crystal  system  functional  remark  result
thermal ALD of Rh on Rh(111) from Rh(acac)3, then O2, then NH3  doses: 10 Pa for 2 s then 100 Pa for 10 s then 100 Pa for 10 s, with 5 s purges, acac: acetylacetonate  a mean-field microkinetic model on r2SCAN+rVV10//rev-vdW-DF2 (worse than guessing on published processes)  this model missed its lab check; the model has no sink for the precursor's carbon, so any that stays limits growth; the slab's lower magnetic state isn't used; self-limited growth  net growth per cycle (GPC) of Rh at 200 °C 0.80 atoms/nm²; net growth per cycle (GPC) of Rh at 300 °C 0.95 atoms/nm²; net growth per cycle (GPC) of Rh at 400 °C 1.1 atoms/nm²
AB-type thermal ALD process (A = [RhCl(CO)2]2, B = SiH2I2) for RhSi on Si-terminated RhSi(011) in the MnP structure (lattice constants b < a < c)  doses: 10 Pa for 2 s then 100 Pa for 10 s, with 5 s purges  a mean-field microkinetic model on optB88-vdW//rev-vdW-DF2 (worse than guessing on published processes)  this model missed its lab check; growth from the precursor alone may be false; the model has no sink for the precursor's carbon, so any that stays limits growth; saturation is unsure, as dense layers rebuild the surface; self-limited growth, off the film's composition; not yet steady  net growth per cycle (GPC) of Rh at 200 °C 0.33 atoms/nm²; net growth per cycle (GPC) of Si at 200 °C 0.00 atoms/nm²